Simulation summary

* Er₃InNa₄O₈ (space group R3̄m, rhombohedral): r2SCAN formation energy -2.8 eV per atom
* Ag₂Ba₂Ca (space group P4/mbm, tetragonal): r2SCAN formation energy -0.2 eV per atom
* C₃NiZr₄ (space group P6₃/mmc, hexagonal): r2SCAN formation energy -0.8 eV per atom
* Br₈MgMn₃ (space group R3̄m, rhombohedral): r²SCAN+U+rVV10 formation energy -1.4 eV per atom
* C6H7CdI2NO (space group P-1): r²SCAN+rVV10 formation energy -0.2 eV per atom
* Cu₂MoPt₉ (space group P4/mmm, tetragonal): r2SCAN formation energy -0.2 eV per atom
* Ag₂CaMg₄ (space group P4₂/mnm, tetragonal): r2SCAN formation energy -0.2 eV per atom
* Au₂CuF₈ (space group P1̄, triclinic): r²SCAN+rVV10 formation energy -1.4 eV per atom